DFT results

RPBE on r2SCAN geometries predicts that iridium in place of an tungsten atom in amorphous Ta40W35Si25 (mean value over the sites sampled) (remark: not checked against measurements; a learned potential made the glass; only 2 sites gave a value; sites were chosen for an easy hop of the host's atom) has a binding energy with an adjacent tungsten vacancy, positive when binding is favorable of 0.18 eV, an Em (hop into adjacent W vacancy) of 1.22 eV and a difference in vacancy-mediated diffusion activation energy from W self-diffusion, taken as barrier difference less vacancy binding energy of -0.39 eV. r²SCAN gives iridium in place of an tungsten atom in amorphous WSi2 (mean value over the sites sampled) (remark: not checked against measurements; a learned potential made the glass; sites were chosen for an easy hop of the host's atom) a binding energy with an adjacent tungsten vacancy, positive when binding is favorable of 0.51 eV, an Em (hop into adjacent W vacancy) of 1.95 eV and a difference in vacancy-mediated diffusion activation energy from W self-diffusion, taken as barrier difference less vacancy binding energy of -0.92 eV. r²SCAN predicts that iridium in place of an tungsten atom in amorphous W4N (mean value over the sites sampled) (remark: not checked against measurements; a learned potential made the glass; sites were chosen for an easy hop of the host's atom) has a binding energy with an adjacent tungsten vacancy, positive when binding is favorable of 0.11 eV and a difference in vacancy-mediated diffusion activation energy from W self-diffusion, taken as barrier difference less vacancy binding energy of 0.04 eV. PBEsol on r2SCAN geometries gives vanadium in place of an tungsten atom in amorphous W2N (mean value over the sites sampled) (remark: not checked against measurements; a learned potential made the glass; sites were chosen for an easy hop of the host's atom) a binding energy with an adjacent tungsten vacancy, positive when binding is favorable of -0.11 eV, an Em (hop into adjacent W vacancy) of 1.13 eV and a difference in vacancy-mediated diffusion activation energy from W self-diffusion, taken as barrier difference less vacancy binding energy of -0.35 eV. RPBE on r2SCAN geometries predicts that ruthenium in place of an tungsten atom in amorphous W2N (mean value over the sites sampled) (remark: not checked against measurements; a learned potential made the glass; sites were chosen for an easy hop of the host's atom) has a binding energy with an adjacent tungsten vacancy, positive when binding is favorable of 0.07 eV, an Em (hop into adjacent W vacancy) of 1.54 eV and a difference in vacancy-mediated diffusion activation energy from W self-diffusion, taken as barrier difference less vacancy binding energy of -0.12 eV. RPBE on r2SCAN geometries predicts that silver in place of an tungsten atom in amorphous W36Si14N50 (mean value over the sites sampled) (remark: not checked against measurements; a learned potential made the glass; some hops differ from the host atom's; only 2 sites gave a value; sites were chosen for an easy hop of the host's atom) has a binding energy with an adjacent tungsten vacancy, positive when binding is favorable of 0.66 eV. PBEsol on r2SCAN geometries predicts that Si on W's site in amorphous WN (mean over sites) (remark: not checked against measurements; a learned potential made the glass; some hops don't start from their lowest state; some hops differ from the host atom's; sites were chosen for an easy hop of the host's atom) has a binding energy with an adjacent tungsten vacancy, positive when binding is favorable of 0.10 eV and a difference in vacancy-mediated diffusion activation energy from W self-diffusion, taken as barrier difference less vacancy binding energy of -1.08 eV. r²SCAN predicts that gold in place of an tungsten atom in amorphous W2N (mean value over the sites sampled) (remark: not checked against measurements; a learned potential made the glass; sites were chosen for an easy hop of the host's atom) has a binding energy with an adjacent tungsten vacancy, positive when binding is favorable of 0.12 eV. PBEsol on r2SCAN geometries predicts that gold in place of an tungsten atom in amorphous W2C (mean value over the sites sampled) (remark: not checked against measurements; a learned potential made the glass; only 1 site gave a value; sites were chosen for an easy hop of the host's atom) has a binding energy with an adjacent tungsten vacancy, positive when binding is favorable of -0.74 eV and a difference in vacancy-mediated diffusion activation energy from W self-diffusion, taken as barrier difference less vacancy binding energy of 0.74 eV. RPBE on r2SCAN geometries gives aluminum in place of an tungsten atom in amorphous W64B20N16 (mean value over the sites sampled) (remark: not checked against measurements; a learned potential made the glass; some hops don't start from their lowest state; sites were chosen for an easy hop of the host's atom) a binding energy with an adjacent tungsten vacancy, positive when binding is favorable of 0.24 eV. RPBE on r2SCAN geometries predicts that Ir on W's site in amorphous Ru46W28N26 (mean over sites) (remark: not checked against measurements; a learned potential made the glass; only 2 sites gave a value; sites were chosen for an easy hop of the host's atom) has a binding energy with an adjacent tungsten vacancy, positive when binding is favorable of -0.09 eV. r²SCAN predicts that germanium in place of an tungsten atom in amorphous WN (mean value over the sites sampled) (remark: not checked against measurements; a learned potential made the glass; some hops don't start from their lowest state; only 2 sites gave a value; sites were chosen for an easy hop of the host's atom) has a binding energy with an adjacent tungsten vacancy, positive when binding is favorable of -0.21 eV and an Em (hop into adjacent W vacancy) of 0.60 eV. PBEsol on r2SCAN geometries predicts that bismuth in place of an tungsten atom in amorphous WN (mean value over the sites sampled) (remark: not checked against measurements; a learned potential made the glass; some hops differ from the host atom's; only 2 sites gave a value; sites were chosen for an easy hop of the host's atom) has a binding energy with an adjacent tungsten vacancy, positive when binding is favorable of 0.92 eV. PBEsol on r2SCAN geometries predicts that Ru on W's site in amorphous W64B20N16 (mean over sites) (remark: not checked against measurements; a learned potential made the glass; sites were chosen for an easy hop of the host's atom) has a binding energy with an adjacent tungsten vacancy, positive when binding is favorable of -0.16 eV, an Em (hop into adjacent W vacancy) of 0.62 eV and a difference in vacancy-mediated diffusion activation energy from W self-diffusion, taken as barrier difference less vacancy binding energy of 0.04 eV. r²SCAN gives Rh on W's site in amorphous W39Si23N38 (mean over sites) (remark: not checked against measurements; a learned potential made the glass; only 2 sites gave a value; sites were chosen for an easy hop of the host's atom) a binding energy with an adjacent tungsten vacancy, positive when binding is favorable of 0.10 eV and a difference in vacancy-mediated diffusion activation energy from W self-diffusion, taken as barrier difference less vacancy binding energy of -0.23 eV. PBEsol on r2SCAN geometries predicts that molybdenum in place of an tungsten atom in amorphous W4N (mean value over the sites sampled) (remark: not checked against measurements; a learned potential made the glass; some hops differ from the host atom's; sites were chosen for an easy hop of the host's atom) has a binding energy with an adjacent tungsten vacancy, positive when binding is favorable of 0.03 eV and a difference in vacancy-mediated diffusion activation energy from W self-diffusion, taken as barrier difference less vacancy binding energy of -0.14 eV. PBEsol on r2SCAN geometries gives niobium in place of an tungsten atom in amorphous W2N (mean value over the sites sampled) (remark: not checked against measurements; a learned potential made the glass; sites were chosen for an easy hop of the host's atom) a binding energy with an adjacent tungsten vacancy, positive when binding is favorable of 0.14 eV. r²SCAN predicts that silicon in place of an tungsten atom in amorphous W2N (mean value over the sites sampled) (remark: not checked against measurements; a learned potential made the glass; some hops differ from the host atom's; sites were chosen for an easy hop of the host's atom) has a binding energy with an adjacent tungsten vacancy, positive when binding is favorable of -0.04 eV. RPBE on r2SCAN geometries predicts that rhodium in place of an tungsten atom in amorphous W2N (mean value over the sites sampled) (remark: not checked against measurements; a learned potential made the glass; sites were chosen for an easy hop of the host's atom) has a binding energy with an adjacent tungsten vacancy, positive when binding is favorable of 0.06 eV, an Em (hop into adjacent W vacancy) of 1.54 eV and a difference in vacancy-mediated diffusion activation energy from W self-diffusion, taken as barrier difference less vacancy binding energy of -0.11 eV. RPBE on r2SCAN geometries predicts that iridium in place of an tungsten atom in amorphous W2N (mean value over the sites sampled) (remark: not checked against measurements; a learned potential made the glass; some hops differ from the host atom's; sites were chosen for an easy hop of the host's atom) has a binding energy with an adjacent tungsten vacancy, positive when binding is favorable of 0.03 eV. PBEsol on r2SCAN geometries gives molybdenum in place of an tungsten atom in amorphous WN (mean value over the sites sampled) (remark: not checked against measurements; a learned potential made the glass; sites were chosen for an easy hop of the host's atom) a binding energy with an adjacent tungsten vacancy, positive when binding is favorable of -0.17 eV, an Em (hop into adjacent W vacancy) of 1.08 eV and a difference in vacancy-mediated diffusion activation energy from W self-diffusion, taken as barrier difference less vacancy binding energy of 0.05 eV. r²SCAN predicts that silver in place of an tungsten atom in amorphous WSi2 (mean value over the sites sampled) (remark: not checked against measurements; a learned potential made the glass; some hops differ from the host atom's; sites were chosen for an easy hop of the host's atom) has a binding energy with an adjacent tungsten vacancy, positive when binding is favorable of 0.64 eV. r²SCAN predicts that Si on W's site in amorphous W4N (mean over sites) (remark: not checked against measurements; a learned potential made the glass; sites were chosen for an easy hop of the host's atom) has a binding energy with an adjacent tungsten vacancy, positive when binding is favorable of 0.11 eV, an Em (hop into adjacent W vacancy) of 0.59 eV and a difference in vacancy-mediated diffusion activation energy from W self-diffusion, taken as barrier difference less vacancy binding energy of -0.33 eV. PBEsol on r2SCAN geometries gives potassium in place of an tungsten atom in amorphous W2N (mean value over the sites sampled) (remark: not checked against measurements; a learned potential made the glass; only 1 site gave a value; sites were chosen for an easy hop of the host's atom) a binding energy with an adjacent tungsten vacancy, positive when binding is favorable of 1.60 eV. PBEsol on r2SCAN geometries predicts that zirconium in place of an tungsten atom in amorphous W2N (mean value over the sites sampled) (remark: not checked against measurements; a learned potential made the glass; some hops differ from the host atom's; sites were chosen for an easy hop of the host's atom) has a binding energy with an adjacent tungsten vacancy, positive when binding is favorable of 0.46 eV. RPBE on r2SCAN geometries gives silver in place of an tungsten atom in amorphous W2N (mean value over the sites sampled) (remark: not checked against measurements; a learned potential made the glass; sites were chosen for an easy hop of the host's atom) a binding energy with an adjacent tungsten vacancy, positive when binding is favorable of 0.17 eV. r²SCAN gives P on W's site in amorphous W2N (mean over sites) (remark: not checked against measurements; a learned potential made the glass; some hops differ from the host atom's; sites were chosen for an easy hop of the host's atom) a binding energy with an adjacent tungsten vacancy, positive when binding is favorable of 0.40 eV. RPBE on r2SCAN geometries predicts that titanium in place of an tungsten atom in amorphous W36Si14N50 (mean value over the sites sampled) (remark: not checked against measurements; a learned potential made the glass; some hops don't start from their lowest state; sites were chosen for an easy hop of the host's atom) has a binding energy with an adjacent tungsten vacancy, positive when binding is favorable of -0.03 eV, an Em (hop into adjacent W vacancy) of 0.76 eV and a difference in vacancy-mediated diffusion activation energy from W self-diffusion, taken as barrier difference less vacancy binding energy of -0.49 eV. PBEsol on r2SCAN geometries predicts that Ir on W's site in amorphous W36Si14N50 (mean over sites) (remark: not checked against measurements; a learned potential made the glass; some hops don't start from their lowest state; only 2 sites gave a value; sites were chosen for an easy hop of the host's atom) has a binding energy with an adjacent tungsten vacancy, positive when binding is favorable of -0.14 eV. PBEsol on r2SCAN geometries gives P on W's site in amorphous WN (mean over sites) (remark: not checked against measurements; a learned potential made the glass; some hops don't start from their lowest state; only 2 sites gave a value; sites were chosen for an easy hop of the host's atom) a binding energy with an adjacent tungsten vacancy, positive when binding is favorable of 0.24 eV and a difference in vacancy-mediated diffusion activation energy from W self-diffusion, taken as barrier difference less vacancy binding energy of -1.32 eV. RPBE on r2SCAN geometries predicts that titanium in place of an tungsten atom in amorphous W2C (mean value over the sites sampled) (remark: not checked against measurements; a learned potential made the glass; sites were chosen for an easy hop of the host's atom) has a binding energy with an adjacent tungsten vacancy, positive when binding is favorable of -0.04 eV, an Em (hop into adjacent W vacancy) of 0.54 eV and a difference in vacancy-mediated diffusion activation energy from W self-diffusion, taken as barrier difference less vacancy binding energy of -0.37 eV. r²SCAN gives zirconium in place of an tungsten atom in amorphous WN (mean value over the sites sampled) (remark: not checked against measurements; a learned potential made the glass; sites were chosen for an easy hop of the host's atom) a binding energy with an adjacent tungsten vacancy, positive when binding is favorable of -0.14 eV, an Em (hop into adjacent W vacancy) of 0.56 eV and a difference in vacancy-mediated diffusion activation energy from W self-diffusion, taken as barrier difference less vacancy binding energy of -0.51 eV.